Computed values

r2SCAN, for the best-conducting or the mean polarisation predicts that Ho8Bi3O8Te (P-3m1) has an interband onset energy (interband ε₂ = 1, best-conducting or average polarisation) of 1.02 eV.

Meep, on r2SCAN with the gap of HSE06 gives CsCaInS3 (Pnma) a WGP ER (λ = 193 nm) of 38.2 dB and a WGP transmittance at 193 nm of 26 %.

r2SCAN meta-GGA predicts that rhombohedral Fe₇Ga₅Al₁₉ (R3) (temperature: 300) has a maximum directional lattice thermal conductivity at 300 K from the Boltzmann transport equation with r2SCAN of 1.20 W m⁻¹ K⁻¹, an isotopically pure average lattice thermal conductivity at 300 K (r2SCAN, BTE) of 1.20 W m⁻¹ K⁻¹, a relative weight of four-phonon processes in the scattering of heat-conducting phonons at 300 K (r2SCAN Boltzmann transport) of 17.5 %, a phonon mean free path at which the normalized cumulative κ_L reaches 0.5 (BTE with r2SCAN, T = 300 K) of 1.3 nm, a phononic thermal conductivity κ_ph parallel to the crystallographic a axis at 300 K from the BTE at the r2SCAN level of 1.20 W m⁻¹ K⁻¹ and a lattice contribution to the thermal conductivity along b at 300 K (Boltzmann transport, r2SCAN meta-GGA) of 1.20 W m⁻¹ K⁻¹.

r2SCAN+rVV10 predicts that the rhombohedral LuCuZnTe₃ (0001) surface (R3m) (remark: may be polar) has a surface energy of 0.58 J/m^2.